Simulation summary

Q: What does r²SCAN+rVV10 give for the band of the antisymmetric N-C stretch of CH3 bonded to N (mixed with the rock of CH3 bonded to N; the lower in wavenumber of 2 such; 2 modes per cell) at the reacting site after the step Ti(NMe2)4 → Ti(NMe2)3* + NMe2* on Ru(0001), with a quarter layer of O in hcp hollows (2×2) (in-plane cell area of 1.0 nm²) (remark: not checked against measurements; the product may have lower forms)?
A: The IR intensity per cell with the field normal to the surface is 0.1 km/mol.